First-principles data

Crystal & Space group & Method & Result \\
\hline
Lu2CuGe4O12 & P-1 & r2SCAN+U & site moments (Cu) 0.74 μB \\
Ag6PuF12 & R-3 & r2SCAN & site moments (Ag) -0.22 μB; site moments (Pu) 3.48 μB \\
Rb6AmO6 & R-3 & r2SCAN & site moments (Am) 3.38 μB \\
Sr2Cu3O4Br2 & I4/mmm & r2SCAN+U & site moments (O) 0.08 μB \\
SrCoPuO6 & P-31c & r2SCAN+U & site moments (Pu) 1.20 μB; site moments (O) -0.07 μB \\
Na3Ba2NpO6 & C2/m & r2SCAN & site moments (Np) 1.83 μB \\
SrNiPdO4 & Imma & r2SCAN+U & site moments (Ni) 1.69 μB \\
LiSrUBr6 & P-31c & r2SCAN+U & site moments (U) 2.79 μB \\
Gd2NBr2 & P-3m1 & r2SCAN+rVV10 & site moments (Gd) 7.02 μB; site moments (N) -0.15 μB \\
CrMnSi2 & P21 & r2SCAN & site moments (Cr) 1.28 μB; site moments (Mn) 1.81 μB \\
Ba2LaZrO6 & C2/m & r2SCAN & site moments (La) 0.03 μB \\
UTa2OS6Cl6 & P-1 & r2SCAN+rVV10 & site moments (U) 1.71 μB \\